| Compound | Space group | Method | Imaginary part of the interband dielectric function at 3 eV | Imaginary part of the interband dielectric function at 5 eV |
|---|---|---|---|---|
| Sr2PtZn4Ga3 | P-4m2 | DFT (r2SCAN) | 8.2 | 5.2 |
| Ti2MnGa | P4/mmm | DFT (r2SCAN) | 28 | 9.2 |